First-principles data

UPb2K3Se6 (space group C2/m, monoclinic) by r2SCAN+rVV10 -> magnetization M 0.00 Bohr magnetons per atom
BiSc2Yb (space group Cmcm, orthorhombic) by r2SCAN+rVV10 -> magnetization M 0.00 Bohr magnetons per atom
K6SnF12 (space group R-3) by DFT (r2SCAN) -> magnetization M 0.11 Bohr magnetons per atom
Np2CrNa3S6 (space group C2/m, monoclinic) by DFT (r2SCAN) -> magnetization M 0.92 Bohr magnetons per atom
RbBe2NpCl8 (space group R-3) by r2SCAN+rVV10 -> magnetization M 0.33 Bohr magnetons per atom
Zn2Ba6N (space group P2_1/c, monoclinic) by DFT (r2SCAN) -> magnetization M 0.11 Bohr magnetons per atom
ZnNiGd (space group P-62m, hexagonal) by DFT (r2SCAN) -> magnetization M 0.00 Bohr magnetons per atom
NiMg30BiO32 (space group Pmmm, orthorhombic) by r2SCAN+U -> magnetization M 0.02 Bohr magnetons per atom
RuMnSb6 (space group C2/m, monoclinic) by r2SCAN+rVV10 -> magnetization M 0.38 Bohr magnetons per atom
Cd2CaKF8 (space group Pmmm, orthorhombic) by DFT (r2SCAN) -> magnetization M 0.08 Bohr magnetons per atom
SnCr2Rb3Br9 (space group P-3m1, trigonal) by r2SCAN+U+rVV10 -> magnetization M 0.53 Bohr magnetons per atom
Na2Cu(SO4)2·6H2O (space group P2_1/c, monoclinic) by r2SCAN+U -> magnetization M 0.03 Bohr magnetons per atom
CrCoLa2O6 (space group R-3, rhombohedral) by r2SCAN+U -> magnetization M 0.30 Bohr magnetons per atom
SrCeVO4 (space group I4mm) by r2SCAN+U -> magnetization M 0.00 Bohr magnetons per atom
La3Si2 (space group P4/mbm, tetragonal) by DFT (r2SCAN) -> magnetization M 0.15 Bohr magnetons per atom
OsTl3Cs2O6 (space group C2/m, monoclinic) by DFT (r2SCAN) -> magnetization M 0.08 Bohr magnetons per atom
Zr6MnGa2 (space group P-62m) by DFT (r2SCAN) -> magnetization M 0.00 Bohr magnetons per atom
Cr8MnZn3Te16 (space group R3m, rhombohedral) by r2SCAN+rVV10 -> magnetization M 1.04 Bohr magnetons per atom
NaLiCrCl6 (space group P312) by r2SCAN+U -> magnetization M 0.22 Bohr magnetons per atom
Ga4Ir5Ni (space group P4/mmm, tetragonal) by DFT (r2SCAN) -> magnetization M 0.17 Bohr magnetons per atom
MnZr3Si2 (space group Pnma, orthorhombic) by DFT (r2SCAN) -> magnetization M 0.00 Bohr magnetons per atom
NpNiNaS3 (space group Cmcm, orthorhombic) by DFT (r2SCAN) -> magnetization M 0.33 Bohr magnetons per atom
BrF4·2HF (space group Pc, monoclinic) by r2SCAN+rVV10 -> magnetization M 0.00 Bohr magnetons per atom
Ca9Ge3N2 (space group P-3m1, trigonal) by DFT (r2SCAN) -> magnetization M 0.07 Bohr magnetons per atom